Calculated properties

| Crystal | Symmetry | Case | Functional | Remark | Result |
|---|---|---|---|---|---|
| Ca3TaNb3N8 | R-3m | neutral Ta-on-Nb antisite, 30-atom cell | SCAN+rVV10 | - | density of states within about 0.4 eV of the Fermi energy 0.239 states/eV per atom |
| PdTi | P4/mmm, #123 | Co_Pd, 1 in 16 | r²SCAN+rVV10 | - | density of states within about 0.4 eV of the Fermi energy 1.119 states/eV per atom |
| L12 Rh3Ti | - | Cu_Rh, 8.33% Cu | SG4 | - | density of states within about 0.4 eV of the Fermi energy 0.844 states/eV per atom |
| Au2Ge2Np | Fmmm, #69 | - | PBEsol+SOC | not the ground state | density of states within about 0.4 eV of the Fermi energy 1.364 states/eV per atom; highest spin moment of any atom 3.507 Bohr magnetons; largest orbital moment magnitude on any atom 3.789 Bohr magnetons |